DFT results

compound  space group  case  functional  remark  result
ZrBr2I2  P-1  -  DD-r2SCANH  -  theoretical widest gap near the Fermi level 3.829 eV; theoretical gap between filled and empty levels 3.829 eV
AgCu3Al12  Fmmm  substitutional manganese impurity at the copper site (next to 4 Ag and 8 Al), 1 in 6  HSE03  -  density of states within about 0.4 eV of the Fermi level 0.284 states/eV per atom; spin polarisation near the Fermi level -7.58 %; net spin moment of the cell 4.048 μB; largest spin moment on one atom 4.122 μB
RuCo2Ni2RhAl6  Pmm2  -  vdW-DF2  -  net magnetic moment 0.07 μB per atom
Ta2S3  P21/m  (110) facet, 11.4 Å film  DFT-PBEsol  -  surface energy 1.75 J/m²
Rh3NiAl6  P3m1  neutral rhodium vacancy (site 2 of 3), 30-atom cell, from the pure elements  AM05  doubtful: it includes the strain energy of another functional's geometry  formation energy 2.33 eV
Co4SiGe  Pmn21  -  SevenNet-l3i5 (machine-learned potential)  -  formation energy -0.33 eV per atom
LiSr2SiO4F  P21/m  substitutional platinum impurity at the lithium site, 1 in 4  DFT-PBEsol  -  substitution energy 6.44 eV
RbAgS3  C2/c  (001) facet, 7.0 Å film  HISS  -  ionization potential 5.24 eV
Cs2TaBr2I4  C2/m  substitutional rubidium impurity at the cesium site, 1 in 8  DFT-r2SCAN  -  lattice constant a 10.94 Å; lattice constant b 11.68 Å; lattice constant c 8.002 Å; mean distance from the doped site to its 12 nearest neighbours 4.022 Å; change in volume per atom -0.628 %
Zr6AlO  R-3  (11-20) facet, 12.5 Å film  r2SCAN+SOC  -  density of states within about 0.2 eV of the Fermi level 0.978 states/eV per atom
HfCuSi2  P4/nmm  (100) surface, 3.7 Å film  DFT (LDA)  -  theoretical band gap 0.00 eV
Au3Ag3Al2  P-62m  (10-10) surface, 12.5 Å film  DFT (LDA)  -  density of states within about 0.2 eV of the Fermi level 0.291 states/eV per atom
Sc2FeAg  P4/mmm  neutral silver self-interstitial, 32-atom cell  OFR2  -  density of states within about 0.4 eV of the Fermi level 0.517 states/eV per atom
Mo2AsS2  P21/m  (010) surface, 9.5 Å film  HISS  -  density of states within about 0.2 eV of the Fermi level 0.231 states/eV per atom
AgSnMnTe3  P21/m  (001) surface, 9.3 Å film  HISS  -  density of states within about 0.2 eV of the Fermi level 0.163 states/eV per atom; spin polarisation near the Fermi level 98.70 %; largest spin moment on one atom 4.467 μB
CaTl2I4  C2/m  -  DFT-PBEsol  -  volume 39.9 Å³ per atom
Ru5CuAl6  C2/m  substitutional silicon impurity at the aluminum site (next to 6 Al, 2 Cu and 6 Ru), 1 in 12  DFT-r2SCAN  -  substitution energy -0.32 eV
Hf3Zn2In  P4/mmm  (101) facet, 11.7 Å film  DFT-PBEsol  -  density of states within about 0.2 eV of the Fermi level 1.051 states/eV per atom
ScAl2GaO6  R3  substitutional tin impurity at the aluminum site (site 2 of 2), 1 in 8  MACE-MPA-0 (machine-learned potential)  -  substitution energy 4.34 eV
stannite-type Cu2ZnSnS4  -  substitutional selenium impurity at the copper site, 1 in 10  r2SCAN+D3(BJ)+SOC  doubtful: it includes the strain energy of another functional's geometry  substitution energy 2.53 eV
RuTlF6  R-3m  (11-20) facet, 11.5 Å film  DFT (LDA)  -  electron affinity 7.26 eV
Ti2Ni  I4/mmm  (110) facet, 12.6 Å film  r2SCAN+rVV10  -  work function 4.05 eV
MnAu8Cu2  C2/m  -  DFT-r2SCAN  -  net magnetic moment 0.40 μB per atom
Co2Ge  P4/nmm  substitutional indium impurity at the germanium site, 1 in 8  PBEsol+DMFT  -  largest lasting moment of a d shell in the paramagnet 0.544 μB; largest instantaneous moment of a d shell 1.487 μB
rock-salt GaN  Fm-3m  Ru substituting for Ga, 1 in 16  DFT-HSE06  doubtful: it includes the strain energy of another functional's geometry  substitution energy 1.95 eV
B2 TiRu  -  substitutional indium impurity at the titanium site, 1 in 16  DFT-r2SCAN  -  lattice constant a 3.076 Å; mean distance from the doped site to its 8 nearest neighbours 2.732 Å; change in volume per atom 0.877 %
BaSrCdPBi  Cmc21  (100) facet, 9.2 Å film  DFT-PBEsol  -  electron affinity 3.02 eV
Sn2SSe  R3m  neutral sulfur on the tin site (next to 3 S), 28-atom cell  DFT-HSE06  -  theoretical widest gap near the Fermi level 0.656 eV; theoretical gap between filled and empty levels 0.000 eV
LiCu2Si  Fm-3m  -  DFT-HSE06  -  density of states within about 0.4 eV of the Fermi level 0.183 states/eV per atom
Al8As7Sb  Cm  neutral aluminum vacancy (site 6 of 8), 32-atom cell  PBEsol+D3(BJ)  -  theoretical widest gap near the Fermi level 0.864 eV; theoretical gap between filled and empty levels 0.000 eV
CaNiO3  R-3c  substitutional sodium impurity at the calcium site, 1 in 8  DFT-r2SCAN  -  substitution energy 5.19 eV
Sn5Te7  P-3m1  P substituting for Te (site 1 of 4), 1 in 21  rev-vdW-DF2  doubtful: it includes the strain energy of another functional's geometry  substitution energy 0.86 eV